crystal & space group & case & theory & remark & result \\
\hline
low-density amorphous InGaZnO$_{4}$ (4.75 g/cm³) & - & interstitial H (charge 0; as H on metal; nearest metals Zn at 1.6 Å, Ga at 3.5 Å, Ga at 4.1 Å, Ga at 4.2 Å and In at 4.4 Å) & HSE06 on r2SCAN geometries & not checked against measurements; a learned potential made the glass; this form is never the stable one in HSE06 & rms EPR linewidth ΔB$_{rms}$ (whole pattern, In, Ga and H hyperfine structure) 15.5 mT; standard deviation of the complete electron paramagnetic resonance line shape from hyperfine coupling to all indium, gallium and hydrogen nuclei but the single largest contributor 6.2 mT; normalized participation ratio of the spin density (~170-atom cell) 0.029 \\
Si_C near the interface of SiO$_{2}$ with the polar (0001) and (000-1) faces of 4H-SiC & - & SiC side of interface 1 between Si-face 4H-SiC(0001) and SiO$_{2}$, depth 6.4 Å, site with bonds to 4 Si & HSE06 & one site in one model & total spin magnetisation in charge state +2 0.00 μB; shortest bond length of the Si atom, to Si, charge state +2 2.175 Å; IAO atomic charge of Si for the defect in charge state +2 -0.01 e \\
amorphous SiO$_{2}$ slab bearing 4.1 OH per square nanometer of surface & - & band of the umbrella of CH3 bonded to Si (mixed with the rock of CH3 bonded to N; 2 modes per cell) at the reacting site before the step O-H* + O-SiMe2(NMe2)* → (O)2SiMe2* + HNMe2 (earlier: SiMe2(NMe2)2 binds at O-H and loses NMe2 as HNMe2), 1.5 nm² supercell & r2SCAN+rVV10 & not checked against measurements; one small patch, and a learned potential made the glass & IR intensity per cell with the field normal to the surface 27 km/mol \\
potassium–palladium neutral-atom pair in isolation & - & classical trajectories on the repulsive branch of the lowest potential curve found, at the stated c.m. energy & scalar-relativistic ωB97M-V & not checked against measurements & MTCS at 100 eV 3.91 Å²; MTCS at 300 eV 2.43 Å²; MTCS at 1000 eV 1.33 Å²; MTCS at 3000 eV 0.657 Å² \\
bare (100) face of TiN & - & reaction Mo(MeCp)(CO)2(NO) → O* + C8H7MoNO2* (Mo(MeCp)(CO)2(NO) = dicarbonyl(methylcyclopentadienyl)(nitrosyl)molybdenum) at a full inhibitor layer of acetylacetone (enol) (bound by Hacac → C5H7O2* + ½ H2; 3.4 per nm²), supercell area 1.78 nm², p$_{gas}$ = 10 Pa & transition-state theory on optB88-vdW//r2SCAN+rVV10 & not checked against measurements; a product has no bond to the surface, and might desorb; its electronic state is in doubt; with estimated vibrations & common logarithm of the net per-site reaction rate in s⁻¹ at 150 °C, competition from other reactions ignored -17.6; common logarithm of the net per-site reaction rate in s⁻¹ at 250 °C, competition from other reactions ignored -14.9; common logarithm of the net per-site reaction rate in s⁻¹ at 350 °C, competition from other reactions ignored -13.1 \\
gas-phase reaction ZrCl3(OEt) → ZrCl2(OEt) + Cl & - & - & a collision-limit estimate on r2SCAN-D4//PBE0-D3(BJ) & not checked against measurements & common logarithm of an upper bound on the high-pressure-limit rate constant in s⁻¹ at 200 °C -36.4; common logarithm of an upper bound on the high-pressure-limit rate constant in s⁻¹ at 300 °C -26.9; common logarithm of an upper bound on the high-pressure-limit rate constant in s⁻¹ at 400 °C -20.3 \\
α-Al$_{2}$O$_{3}$ & R$\bar{3}$c & carbon on the oxygen site (CO), 1×10²⁰ cm⁻³ of defects in the -2 charge state, neglecting phonon-carrier scattering & HSE06 (partly with r2SCAN force constants) + T-matrix and Boltzmann transport & the same calculation in r2SCAN missed its lab check on dopants that give free carriers; the change in the bonds probably reaches beyond the atoms calculated & average defect scattering rate of 2 THz phonons from mass contrast alone 0.0015 ns⁻¹; average defect scattering rate of 3 THz phonons from mass contrast alone 0.0075 ns⁻¹; average defect scattering rate of 4 THz phonons from mass contrast alone 0.023 ns⁻¹; average defect scattering rate of 6 THz phonons from mass contrast alone 0.12 ns⁻¹; average defect scattering rate of 8 THz phonons from mass contrast alone 0.26 ns⁻¹; average defect scattering rate of 12 THz phonons from mass contrast alone 5.7 ns⁻¹ \\
InP & F-43m & in tension along [221], other stresses relaxed & r²SCAN & - & deformation energy ΔE at 1% strain in tension 0.8 meV/atom; deformation energy ΔE at 2.5% strain in tension 5.1 meV/atom; deformation energy ΔE at 5% strain in tension 19.6 meV/atom; deformation energy ΔE at 7.5% strain in tension 42.4 meV/atom; deformation energy ΔE at 10% strain in tension 72.4 meV/atom; deformation energy ΔE at 12.5% strain in tension 108.1 meV/atom \\